Computed values

Crystal; Symmetry; System; Theory; Remark; Result
Sr3Ga3SbSi2O14; P321, No. 150; temperature: 300 K; r2SCAN; -; "κL,a 1.6 W/(m·K); κL along b 1.6 W/(m·K); κph ∥ c 2.7 W/(m·K)"
ZnH4C4O4 (zinc succinate); C2/c, No. 15; -; r2SCAN; -; wavenumber of the highest-lying longitudinal polar phonon 3096 cm⁻¹
Mg2ZnO3; P-3m1; at 600 K; r2SCAN; -; "3rd-order/2nd-order force ratio in percent for thermal displacements with classical statistics 21; Γ_4ph as a percentage of Γ_total for heat-carrying phonons 18; percentage of lattice thermal conductivity from wave-like tunnelling 12"
InSbS; Cm, No. 8; -; r²SCAN+rVV10 and r²SCAN; signs depend on the cell's orientation; "piezoelectric stress coefficient e31 -0.14 C/m²; piezoelectric stress coefficient e32 -0.53 C/m²; piezoelectric stress coefficient e33 -0.74 C/m²; piezoelectric stress coefficient e35 -0.15 C/m²"